| crystal | system | functional | remark | result |
|---|---|---|---|---|
| a-InGaZnO (In:Ga:Zn = 3:1:1) | O atom (bonded to 3 In and 1 Zn; 3.62 Å from the defect) at interstitial H (charge +1; as a hydroxyl; nearest metals Zn at 2.4 Å, In at 2.6 Å, In at 2.7 Å, In at 2.8 Å and In at 3.4 Å) | LAK on r2SCAN geometries | such values missed their lab check; a learned potential made the glass | quadrupole coupling C_Q of ¹⁷O -1.89 MHz |
| a-InGaZnO (In:Ga:Zn = 2:1:1) | O vacancy with one H 3.2 Å away (charge 0; as H on metal; the missing O was bonded to 2 Ga and 1 Zn; the metals nearest to the vacant site are Ga at 1.8 Å, In at 1.9 Å, Zn at 1.9 Å, Ga at 3.2 Å and Ga at 3.3 Å) | r2SCAN | not checked against measurements; a learned potential made the glass; this form is never the stable one in HSE06 | standard deviation of the whole ESR pattern from In, Ga and H hyperfine splittings 99.9 mT; standard deviation of the whole ESR pattern from In, Ga and H hyperfine splittings (without the nucleus that adds most) 67.3 mT; participation ratio of the spin (as a share of a cell of about 170 atoms) 0.046 |